DFT results

1. ZnGa2Te2Se2 in C2, monoclinic: r2SCAN+rVV10 electron effective mass 0.23 m_e
2. Cr7Se8 in C2/m, monoclinic: r2SCAN interband ε2 (3 eV) 3.5, interband ε2 (5 eV) 8.3
3. Pd2AuBr6 in C2/m, monoclinic: r2SCAN+rVV10 volume 30.4 Å³/atom
4. Rb3PS4 in Pnma, orthorhombic: r2SCAN+rVV10 mean Bader basin volume (Rb) 28.0 Å³, mean Bader basin volume (P) 10.2 Å³, mean Bader basin volume (S) 34.6 Å³
5. KHg(CN)2I in Cmcm, orthorhombic: r2SCAN+rVV10 elastic constant (C44) 7.2 GPa, elastic constant (C55) 16.5 GPa, elastic constant (C66) 6.0 GPa
6. CeGdH2Cl4 in P-6m2, hexagonal: r2SCAN+rVV10 electron density of states mass 15 m_e, effective density of conduction states at 300 K 1.5e+21 per cm³, distance to the next conduction band of its spin 0.00 eV, hole density of states mass 18 m_e, effective density of valence states at 300 K 1.9e+21 per cm³, distance to the next valence band of its spin 0.00 eV
7. C12H8F12I2N2 in P-1, triclinic: r2SCAN+rVV10 shifted to the HSE06 gap refractive index at long wavelengths 1.62, electronic permittivity 2.62, refractive index at 589 nm 1.64, birefringence at long wavelengths 0.213, birefringence at 589 nm 0.233, Abbe number 43
8. Sr2Ag3Ga in Pmm2, orthorhombic: r2SCAN states at the Fermi level per eV per atom of its element (Sr 4d) 0.71, states at the Fermi level per eV per atom of its element (Ag 4d) 0.048, states at the Fermi level per eV per atom of its element (Ga 4s) 0.048, states at the Fermi level per eV per atom of its element (Ga 4p) 1.47